We ran transition-state theory on ωB97M-V//r²SCAN+rVV10 on the reaction N-H* + Ru(tmm)(CO)3 → N-Ru(CO)3(tmm·H)* (Ru(tmm)(CO)3 = tricarbonyl(trimethylenemethane)ruthenium) at a full inhibitor layer of pinacolborane (bound by HBpin + H* → BC6H12O2* + H2; 1.7 per nm²), less one molecule per cell, on amorphous Si3N4 with 4.3 NH2 and 4.3 NH per nm² (1.16 nm² cell, gas at 10 Pa) (remark: not checked against measurements; its edge-sharing tetrahedra may be unusually reactive; one patch of a glass that a learned potential made; the product can fall back, so it assumes a further step that takes 1 s; the slab has a lower form; with estimated vibrations) and found that its log10 of the net turnover frequency in s⁻¹ at 150 °C, neglecting competing reactions is -10.9, its log10 of the net turnover frequency in s⁻¹ at 250 °C, neglecting competing reactions is -11.4 and its log10 of the net turnover frequency in s⁻¹ at 350 °C, neglecting competing reactions is -11.8.
We ran transition-state theory on optB88-vdW//r²SCAN+rVV10 on the reaction RuCp2 → Ru(C5H5)* + C5H5* (RuCp2 = bis(cyclopentadienyl)ruthenium) on clean a-HfO₂ surface (in-plane cell area 1.19 nm², pressure of the gas 10 Pa) (remark: r2SCAN+rVV10 missed its lab check on sticking probabilities; an approximate top, which may be no true saddle; one patch of a glass that a learned potential made; the product can fall back, so it assumes a further step that takes 1 s) and found that its log10 of the net turnover frequency in s⁻¹ at 150 °C, neglecting competing reactions is -7.1, its log10 of the net turnover frequency in s⁻¹ at 250 °C, neglecting competing reactions is -6.8, its log10 of the net turnover frequency in s⁻¹ at 350 °C, neglecting competing reactions is -7.8 and its log10 of the net turnover frequency in s⁻¹ at 450 °C, neglecting competing reactions is -8.5.
We ran transition-state theory on rev-vdW-DF2//r²SCAN+rVV10 on the reaction Hf(NEtMe)4 → C12H31HfN4* + H* (by C-H scission; Hf(NEtMe)4 = tetrakis(ethylmethylamido)hafnium) on disordered RuO2 layer on Ru(0001), with 3.8 OH per nm² (a model of ruthenium's native oxide) (1.57 nm² cell, gas at 10 Pa) (remark: this method missed its lab check on sticking probabilities; a lower, reacted state exists; a structure isn't fully relaxed; includes a change of the surface's moments; includes a rearrangement of the surface; its electronic state is in doubt; one patch of a glass that a learned potential made; the product can fall back, so it assumes a further step that takes 1 s) and found that its log10 of the net turnover frequency in s⁻¹ at 150 °C, neglecting competing reactions is 1.5, its log10 of the net turnover frequency in s⁻¹ at 250 °C, neglecting competing reactions is 1.0, its log10 of the net turnover frequency in s⁻¹ at 350 °C, neglecting competing reactions is -1.7 and its log10 of the net turnover frequency in s⁻¹ at 450 °C, neglecting competing reactions is -4.0.
When the reaction Ru(dmbd)(CO)3 → Ru(dmbd)(CO)2* + CO* (Ru(dmbd)(CO)3 = tricarbonyl(2,3-dimethylbutadiene)ruthenium) on bare cubic TaN(100), distorted (1.54 nm² cell, gas at 10 Pa) is calculated with transition-state theory on rev-vdW-DF2//r²SCAN+rVV10 (remark: this method missed its lab check on sticking probabilities; a lower path may exist; a structure isn't fully relaxed; an unconfirmed saddle; includes a rearrangement of the surface; its electronic state is in doubt; the adsorbed molecule has a nearly broken bond; the ideal slab's distortion is peculiar to this cell; the product can fall back, so it assumes a further step that takes 1 s; with estimated vibrations), the log10 of the net turnover frequency in s⁻¹ at 150 °C, neglecting competing reactions is -1.4, the log10 of the net turnover frequency in s⁻¹ at 250 °C, neglecting competing reactions is -1.0, the log10 of the net turnover frequency in s⁻¹ at 350 °C, neglecting competing reactions is -0.7 and the log10 of the net turnover frequency in s⁻¹ at 450 °C, neglecting competing reactions is -0.6.
We ran transition-state theory on rev-vdW-DF2//r²SCAN+rVV10 on the reaction O-[C3H9Si]* + Ta(NtBu)(NMe2)3 → O-Ta(NtBu)(NMe2)2* + [C3H9Si]NMe2 (Ta(NtBu)(NMe2)3 = (tert-butylimido)tris(dimethylamido)tantalum) at a full inhibitor layer of (dimethylamino)trimethylsilane (bound by SiMe3(NMe2) + H* → SiC3H9* + C2H7N; 2.8 per nm²), less one molecule per cell, on a-SiO₂ with a surface OH coverage of 4.1 per nm² (in-plane cell area 1.45 nm², pressure of the gas 10 Pa) (remark: not checked against measurements; from a constrained structure, not a true saddle; one patch of a glass that a learned potential made; the slab has a lower form; the true top may be higher; with estimated vibrations) and found that its log10 of the net turnover frequency in s⁻¹ at 150 °C, neglecting competing reactions is -18.0, its log10 of the net turnover frequency in s⁻¹ at 250 °C, neglecting competing reactions is -15.3 and its log10 of the net turnover frequency in s⁻¹ at 350 °C, neglecting competing reactions is -13.4.
We ran transition-state theory on HSE06-D3(BJ)//r²SCAN+rVV10 on the reaction Ru(C5H5)* + H2 → RuH(C5H5)* + H* (with that H on an atom that held the fragment) on amorphous Ta₂O₅ (4.7 OH/nm²) after O-H* + RuCp2 → O-Ru(C₅H₅)* + CpH (in-plane cell area 1.27 nm², pressure of the gas 10 Pa) (remark: not checked against measurements; a bond of the adsorbed molecule is much longer than in the gas; one patch of a glass that a learned potential made; the adsorbed and transition states count from slightly different forms of the surface; the product can fall back, so it assumes a further step that takes 1 s; the slab has a lower form) and found that its log10 of the net turnover frequency in s⁻¹ at 150 °C, neglecting competing reactions is -11.0, its log10 of the net turnover frequency in s⁻¹ at 250 °C, neglecting competing reactions is -10.9, its log10 of the net turnover frequency in s⁻¹ at 350 °C, neglecting competing reactions is -10.8 and its log10 of the net turnover frequency in s⁻¹ at 450 °C, neglecting competing reactions is -10.8.
We ran transition-state theory on rev-vdW-DF2//r²SCAN+rVV10 on the reaction MoCl5 → MoCl4* + Cl* at a full inhibitor layer of butylphosphonic acid (bound by BuPO3H2 → PC4H10O3* + ½ H2; 4.8 per nm²), less one molecule per cell, on clean platinum (111) surface (in-plane cell area 1.67 nm², pressure of the gas 10 Pa) (remark: not checked against measurements; the product can fall back, so it assumes a further step that takes 1 s; the reference layer relaxed to a lower form; with estimated vibrations) and found that its log10 of the net turnover frequency in s⁻¹ at 250 °C, neglecting competing reactions is -0.4, its log10 of the net turnover frequency in s⁻¹ at 400 °C, neglecting competing reactions is -3.3 and its log10 of the net turnover frequency in s⁻¹ at 550 °C, neglecting competing reactions is -5.2.
We ran transition-state theory on r²SCAN+rVV10 on the reaction MoO2Cl2 → MoO2Cl* + Cl* at a full inhibitor layer of aniline (bound by aniline → C6H6N* + ½ H2; 3.7 per nm²) on bare Cu(110) (1.08 nm² cell, gas at 10 Pa) (remark: not checked against measurements; an inhibitor lifts off the surface, over an unknown barrier; from a constrained structure, not a true saddle; includes a rearrangement of the surface; the inhibitors move aside, over an unknown barrier; the top may be a constrained point on the way into the layer; with estimated vibrations) and found that its log10 of the net turnover frequency in s⁻¹ at 250 °C, neglecting competing reactions is -6.4, its log10 of the net turnover frequency in s⁻¹ at 400 °C, neglecting competing reactions is -5.1 and its log10 of the net turnover frequency in s⁻¹ at 550 °C, neglecting competing reactions is -4.2.
We ran transition-state theory on r²SCAN+rVV10 on the reaction MoOCl3* + H2 → MoHCl3(OH)* on TiN(111) with a full O overlayer on the next-layer N sites, a third of it H-terminated, carrying O-MoOCl₃* from MoOCl₄ + O-H* → O-MoOCl₃* + HCl (in-plane cell area 0.93 nm², pressure of the gas 10 Pa) (remark: not checked against measurements; other bonds change too; the precursor's own reaction is doubtful; the product can fall back, so it assumes a further step that takes 1 s; with estimated vibrations) and found that its log10 of the net turnover frequency in s⁻¹ at 150 °C, neglecting competing reactions is -11.5, its log10 of the net turnover frequency in s⁻¹ at 250 °C, neglecting competing reactions is -10.8, its log10 of the net turnover frequency in s⁻¹ at 350 °C, neglecting competing reactions is -10.9 and its log10 of the net turnover frequency in s⁻¹ at 450 °C, neglecting competing reactions is -11.0.
When the reaction Ru(EtCp)2 → C14H17Ru* + H* (by C-H scission; Ru(EtCp)2 = bis(ethylcyclopentadienyl)ruthenium) at a full inhibitor layer of ethanol (bound by EtOH + OH* → C2H5O* + H2O; 3.4 per nm²), less one molecule per cell, on amorphous MoO₃ surface bearing 4.1 OH groups per square nanometer, a model of the native oxide on Mo metal (in-plane cell area 1.46 nm², pressure of the gas 10 Pa) is calculated with transition-state theory on rev-vdW-DF2//r²SCAN+rVV10 (remark: not checked against measurements; from a constrained structure, not a true saddle; its electronic state is in doubt; one patch of a glass that a learned potential made; the adsorbed precursor is ionized, so this holds only at about one per cell; the product can fall back, so it assumes a further step that takes 1 s; with estimated vibrations), the log10 of the net turnover frequency in s⁻¹ at 150 °C, neglecting competing reactions is -7.3, the log10 of the net turnover frequency in s⁻¹ at 250 °C, neglecting competing reactions is -6.8 and the log10 of the net turnover frequency in s⁻¹ at 350 °C, neglecting competing reactions is -7.9.
When the reaction Mo(NtBu)2(NMe2)2 → Mo(NtBu)2(NMe2)* + NMe2* (Mo(NtBu)2(NMe2)2 = bis(tert-butylimido)bis(dimethylamido)molybdenum) at a full inhibitor layer of butanethiol (bound by BuSH → C4H9S* + ½ H2; 6.1 per nm²) on bare W(110) (1.48 nm² cell, gas at 10 Pa) is calculated with transition-state theory on optB88-vdW//r²SCAN+rVV10 (remark: not checked against measurements; a surface atom is drawn up, over an unknown barrier; from a constrained structure, not a true saddle; the final products' energy is unknown; with estimated vibrations), the log10 of the net turnover frequency in s⁻¹ at 150 °C, neglecting competing reactions is -106.2, the log10 of the net turnover frequency in s⁻¹ at 250 °C, neglecting competing reactions is -87.2 and the log10 of the net turnover frequency in s⁻¹ at 350 °C, neglecting competing reactions is -74.2.
We ran transition-state theory on optB88-vdW//r²SCAN+rVV10 on the reaction CoCp(CO)2 → Co(C5H5)(CO)* + CO* (CoCp(CO)2 = dicarbonyl(cyclopentadienyl)cobalt) at a full inhibitor layer of aniline (bound by aniline → C6H6N* + ½ H2; 2.0 per nm²), less one molecule per cell, on clean cobalt (0001) surface (in-plane cell area 1.47 nm², pressure of the gas 10 Pa) (remark: not checked against measurements; from a constrained structure, not a true saddle; with estimated vibrations) and found that its log10 of the net turnover frequency in s⁻¹ at 150 °C, neglecting competing reactions is 4.3, its log10 of the net turnover frequency in s⁻¹ at 250 °C, neglecting competing reactions is 4.2 and its log10 of the net turnover frequency in s⁻¹ at 350 °C, neglecting competing reactions is 4.2.
When the reaction MoCl5 → MoCl4* + Cl* at a full inhibitor layer of (dimethylamino)trimethylsilane (bound by SiMe3(NMe2) → SiC3H9* + C2H6N*; 1.1 per nm²), less one molecule per cell, on O-precovered Mo(110) (θ = 0.5 ML, threefold hollows, 2×1 structure) (in-plane cell area 1.82 nm², pressure of the gas 10 Pa) is calculated with transition-state theory on optB88-vdW//r²SCAN+rVV10 (remark: not checked against measurements; an upper limit; other bonds change too; with estimated vibrations), the log10 of the net turnover frequency in s⁻¹ at 250 °C, neglecting competing reactions is 4.1, the log10 of the net turnover frequency in s⁻¹ at 400 °C, neglecting competing reactions is 4.1 and the log10 of the net turnover frequency in s⁻¹ at 550 °C, neglecting competing reactions is 4.0.
We ran transition-state theory on r²SCAN+rVV10 on the reaction [C5H7O2]* + Zr(NMe2)4 → NMe2* + [C5H7O2]Zr(NMe2)3* (Zr(NMe2)4 = tetrakis(dimethylamido)zirconium) at a full inhibitor layer of acetylacetone (enol) (bound by Hacac + OH* → C5H7O2* + H2O; 3.0 per nm²) on monoclinic ZrO₂(1̄11), hydroxylated (4.5 bridging OH per nm²) (in-plane cell area 1.33 nm², pressure of the gas 10 Pa) (remark: not checked against measurements; a higher saddle may lie on the way; an unconfirmed saddle; other bonds change too; the product can fall back, so it assumes a further step that takes 1 s; with estimated vibrations) and found that its log10 of the net turnover frequency in s⁻¹ at 150 °C, neglecting competing reactions is -41.1, its log10 of the net turnover frequency in s⁻¹ at 250 °C, neglecting competing reactions is -37.3 and its log10 of the net turnover frequency in s⁻¹ at 350 °C, neglecting competing reactions is -34.7.
When the reaction Si-H* + Ru(EtCp)2 → Si-Ru(EtCp)* + EtCpH (Ru(EtCp)2 = bis(ethylcyclopentadienyl)ruthenium) at a full inhibitor layer of butanethiol (bound by BuSH + NH2* → C4H9S* + NH3; 3.4 per nm²) on silicon (100)-(2×1) surface in which every dimer carries one NH₂ group and one hydrogen atom (NH₂ always on the same side of the row) (in-plane cell area 1.18 nm², pressure of the gas 10 Pa) is calculated with transition-state theory on HSE06-D3(BJ)//r²SCAN+rVV10 (remark: not checked against measurements; with estimated vibrations), the log10 of the net turnover frequency in s⁻¹ at 150 °C, neglecting competing reactions is -27.6, the log10 of the net turnover frequency in s⁻¹ at 250 °C, neglecting competing reactions is -23.0 and the log10 of the net turnover frequency in s⁻¹ at 350 °C, neglecting competing reactions is -19.8.
We ran transition-state theory on rev-vdW-DF2//r²SCAN+rVV10 on the reaction Hf(NMe2)4 → C8H23HfN4* + H* (by C-H scission; Hf(NMe2)4 = tetrakis(dimethylamido)hafnium) at a full inhibitor layer of phenol (bound by phenol → C6H5O* + ½ H2; 2.5 per nm²), less one molecule per cell, on bare Ru(0001) (1.57 nm² cell, gas at 10 Pa) (remark: not checked against measurements; an unconfirmed saddle; assumes that the H is carried off; with estimated vibrations) and found that its log10 of the net turnover frequency in s⁻¹ at 150 °C, neglecting competing reactions is -1.5, its log10 of the net turnover frequency in s⁻¹ at 250 °C, neglecting competing reactions is -2.5 and its log10 of the net turnover frequency in s⁻¹ at 350 °C, neglecting competing reactions is -3.1.
We ran transition-state theory on r²SCAN+rVV10 on the reaction O-H* + MoCl5 → O-MoCl4* + HCl on GaN(0001), with OH on three in four of the top Ga atoms and H2O on the rest (1.05 nm² cell, gas at 10 Pa) (remark: this method missed its lab check on sticking probabilities; a higher saddle may lie on the way; a lower, reacted state exists; includes a surface proton's move; other bonds change too; the polar slab has an unscreened field; the slab has a lower form) and found that its log10 of the net turnover frequency in s⁻¹ at 150 °C, neglecting competing reactions is -1.0, its log10 of the net turnover frequency in s⁻¹ at 250 °C, neglecting competing reactions is 1.6, its log10 of the net turnover frequency in s⁻¹ at 350 °C, neglecting competing reactions is 2.9 and its log10 of the net turnover frequency in s⁻¹ at 450 °C, neglecting competing reactions is 2.2.
We ran transition-state theory on HSE06-D3(BJ)//r²SCAN+rVV10 on the reaction O-H* + MoCl5 → O-MoCl4* + HCl at a full inhibitor layer of ethanol (bound by EtOH + OH* → C2H5O* + H2O; 3.4 per nm²), less one molecule per cell, on amorphous WO₃ surface bearing 4.1 OH groups per square nanometer, a model of the native oxide on W metal (in-plane cell area 1.46 nm², pressure of the gas 10 Pa) (remark: not checked against measurements; a lower path may exist; from a constrained structure, not a true saddle; one patch of a glass that a learned potential made; the products lie above the transition state; with estimated vibrations) and found that its log10 of the net turnover frequency in s⁻¹ at 250 °C, neglecting competing reactions is -2.9, its log10 of the net turnover frequency in s⁻¹ at 400 °C, neglecting competing reactions is -1.9 and its log10 of the net turnover frequency in s⁻¹ at 550 °C, neglecting competing reactions is -1.4.
When the reaction O-H* + SiMe2Cl2 → O-SiMe2Cl* + HCl (SiMe2Cl2 = dichlorodimethylsilane) on a-Al₂O₃ with a surface OH coverage of 7.2 per nm² (in-plane cell area 1.11 nm², pressure of the gas 10 Pa) is calculated with transition-state theory on ωB97M-V//r²SCAN+rVV10 (remark: r2SCAN+rVV10 missed its lab check on sticking probabilities; a lower path may exist; an adduct forms first, over the path's highest saddle; one patch of a glass that a learned potential made; the adsorbed product is no minimum; the slab has a lower form), the log10 of the net turnover frequency in s⁻¹ at 150 °C, neglecting competing reactions is 1.4, the log10 of the net turnover frequency in s⁻¹ at 250 °C, neglecting competing reactions is 0.9, the log10 of the net turnover frequency in s⁻¹ at 350 °C, neglecting competing reactions is 0.6 and the log10 of the net turnover frequency in s⁻¹ at 450 °C, neglecting competing reactions is 0.4.
When the reaction MoO2Cl2 → MoO2Cl* + Cl* at a full inhibitor layer of butanethiol (bound by BuSH → C4H9S* + ½ H2; 7.0 per nm²), less one molecule per cell, on bare Rh(111) (0.99 nm² cell, gas at 10 Pa) is calculated with transition-state theory on rev-vdW-DF2//r²SCAN+rVV10 (remark: not checked against measurements; its electronic state is in doubt; r2SCAN+rVV10's magnetism here may be an artefact; the product can fall back, so it assumes a further step that takes 1 s; the reference layer relaxed to a lower form; with estimated vibrations), the log10 of the net turnover frequency in s⁻¹ at 250 °C, neglecting competing reactions is -25.9, the log10 of the net turnover frequency in s⁻¹ at 400 °C, neglecting competing reactions is -23.1 and the log10 of the net turnover frequency in s⁻¹ at 550 °C, neglecting competing reactions is -21.3.
We ran transition-state theory on HSE06-D3(BJ)//r²SCAN+rVV10 on the reaction OH* + EtOH → OEt* + H2O (EtOH = ethanol) on (0001) surface of wurtzite CoO bearing 5.7 bridging OH groups per square nanometre, representing cobalt native oxide (in-plane cell area 1.40 nm², pressure of the gas 10 Pa) (remark: r2SCAN+rVV10 missed its lab check on sticking probabilities; an upper limit; includes a rearrangement of the surface; no saddle was found) and found that its log10 of the net turnover frequency in s⁻¹ at 150 °C, neglecting competing reactions is 4.6, its log10 of the net turnover frequency in s⁻¹ at 250 °C, neglecting competing reactions is 4.5, its log10 of the net turnover frequency in s⁻¹ at 350 °C, neglecting competing reactions is 4.4 and its log10 of the net turnover frequency in s⁻¹ at 450 °C, neglecting competing reactions is 4.4.